a Pca2_1 HfO2 (001) slab in vacuum (6 cation layers) ([001] polar axis, 1×2 in-plane cell, 2 × (OH⁻ added to the positive side, H⁺ to the negative side), 2 × Hf→Nd substitution and 1 × O vacancy in each 52 Å² cell, dopants at mid-thickness) was studied in one-shot HSE06 on r²SCAN+rVV10 orbitals and geometries (remark: not checked against measurements; the doped film is only metastable; sensitive to the arrangement of H; the k-mesh can miss a band edge; 4f levels left out), where its ionisation energy (polarization's positive face) equals 7.34 eV, its ionisation energy (polarization's negative face) equals 7.76 eV, its electron affinity (polarization's positive face) equals 1.98 eV, its electron affinity (polarization's negative face) equals 2.40 eV and its calculated band gap (counting any surface states) equals 5.36 eV.
Within HSE06 on r²SCAN geometries, a periodically ordered alloy containing 1 C_Al per 8 Al lattice sites in AlN (space group No. 186) (wurtzite, charge-neutral Al7CN8 supercell, space group P3m1, uniaxial tension along [0001], other stress components relaxed) (remark: on a coarse k-mesh that may miss the band edges) is found to have a band gap (from the highest filled to the lowest empty level, so zero if the guest adds carriers, at r2SCAN's highest stress) of 0.00 eV.
the reactant complex of the gas-phase reaction MoCl5 + cyclo[NHSiH2NHSiH2] → Mo(cyclo[NSiH2NHSiH2])Cl4 + HCl (doublet; second reactant: a molecular model of a silazane ring of two Si; surface modeled: silicon nitride) was studied in PBE0-D3(BJ)//ωB97X-D3(BJ) (remark: not checked against measurements; a structure keeps a stray imaginary mode), where its enthalpy at 298 K relative to the separated reactants equals -91.7 kJ/mol.
The point defect Ca_Ga in β-Ga2O3 (charge -1, on the Ga site with 6 O at 1.94 to 2.07 Å, atom: O with 2 Ga at 1.79 Å and 1 Ca at 2.16 Å, 2.2 Å from the defect) was studied in r²SCAN ΔSCF (remark: such values missed their lab check), where its core-level O 1s binding-energy shift (relative to the same site in the perfect crystal) equals -1.06 eV, its core-level O 1s binding-energy shift (relative to the mean over O's sites in the perfect crystal) equals -0.94 eV, its initial-state part of the O 1s shift (relative to the same site in the perfect crystal) equals -1.20 eV and its final-state (screening) part of the O 1s shift (relative to the same site in the perfect crystal) equals 0.14 eV.
An O atom (bonded to 3 In and 1 Ga; 2.43 Å from the defect) at an O vacancy (charge +2; the missing O was bonded to 2 In, 1 Ga and 1 Zn; nearest metals Zn at 2.2 Å, Ga at 2.4 Å, In at 2.4 Å, In at 2.6 Å and Zn at 3.5 Å) in amorphous In-Ga-Zn-O (In:Ga:Zn = 2:1:1) was studied in DFT (r2SCAN) (remark: such values missed their lab check; a learned potential made the glass), where its quadrupole coupling C_Q of ¹⁷O equals 4.34 MHz and its field-gradient asymmetry η equals 0.45.
Within r²SCAN+rVV10, zinc-blende-type Ga0.75Sc0.25N alloyed with Lu at a cation fraction of 4.17% (zero stress, one Ga34Sc12Lu2N48 special quasirandom structure (SQS)) is found to have a mean Bader charge of Ga of 1.62 e, a mean Bader charge of Sc of 1.88 e, a mean Bader charge of Lu of 1.93 e and a mean Bader charge of N of -1.70 e.
An O atom (bonded to 1 Ga and 2 Zn; 3.11 Å from the defect) at an O vacancy holding one H (charge -1; as H on metal; the missing O was bonded to 2 Ga and 2 Zn; nearest metals Ga at 1.8 Å, Zn at 2.6 Å, Zn at 2.8 Å, Zn at 3.3 Å and Zn at 3.4 Å) in amorphous Ga-Zn-O with Ga:Zn = 1:2 was studied in LAK on r²SCAN geometries (remark: such values missed their lab check; a learned potential made the glass; metals trap two of the electrons, and in HSE06 such forms are almost never as stable as charge +1; includes a lasting rearrangement of the glass), where its quadrupole coupling C_Q of ¹⁷O equals 4.41 MHz.
Within optB88-vdW//rev-vdW-DF2, CH3CNHCH* dissociation to CH3CNHC* + H* at the (10-15) surface of ruthenium (remark: the same calculation in rev-vdW-DF2 missed its lab check) is found to have an activation barrier from the adsorbed reactant of 0.50 eV.
Within r²SCAN+rVV10, one Ti atom on free-standing graphene with a single C vacancy, at 6% biaxial tension (where it lands) is found to have a Bader charge of Ti of 1.67 e, a Hirshfeld moment of Ti of 0.00 μB, a net spin moment of 0 μB and a shortest Ti-C distance of 1.95 Å.
Within RPBE, Ru on Al's site paired with one Al vacancy in Ru2Al3 (space group I4/mmm) (remark: the same calculation in r2SCAN missed its lab check on diffusion in compounds; its lowest form is Ru vacancy plus 2 × Ru on Al's site; uses lower magnetic states in which it wasn't relaxed) is found to have an effective formation energy (stoichiometric crystal at 300 °C) of 3.13 eV.
Within rev-vdW-DF2, Al(Me-amd)(CH3)2 adsorbed on Al/Co-terminated CoAl(110) (Me-amd: N,N'-dimethylacetamidinate) (remark: a bond is so stretched that an adsorbate may be little more than its pieces) is found to have a shortest bond from adsorbate Al to surface Co of 2.42 Å, a shortest bond from adsorbate Al to surface Al of 2.86 Å, a shortest bond from adsorbate C to surface Co of 2.09 Å, a shortest bond from adsorbate H to surface Co of 1.67 Å, a shortest bond from adsorbate N to surface Co of 2.20 Å and a longest Al-C bond length within the adsorbate of 2.43 Å.
the gas-phase ion-pair formation e⁻ + TiCp2Cl → TiCpCl⁺ + Cp⁻ + e⁻ was studied in PBE0-D3(BJ)//ωB97X-D3(BJ) (remark: not checked against measurements), where its thermochemical threshold energy at 0 K equals 8.58 eV.